Calculated properties

With PBEsol, we obtain for oxygen-site chlorine (4-fold site) in calcium iridium oxide (Ca₅Ir₃O₁₂) (P6̄2m, no. 189) (1 in 24) a mean density of states in a window of roughly ±0.4 eV centred on E_F of 0.513 states/eV per atom. Calculations on rhodium-site gold in C15 Rh₂La (1 in 16) with LDA (remark: doubtful: the average over energy may be far from the value at the Fermi level itself, and can even change the other way) yield a mean density of states in a window of roughly ±0.4 eV centred on E_F of 0.635 states/eV per atom. Calculations on Ir substituting for W in HfWSi (Pnma) (1 in 8) with r2SCAN yield a mean density of states in a window of roughly ±0.4 eV centred on E_F of 0.448 states/eV per atom. Calculations on V₅Mo₇ intermetallic (C2/m, no. 12) with AM05 yield a mean density of states in a window of roughly ±0.4 eV centred on E_F of 0.703 states/eV per atom.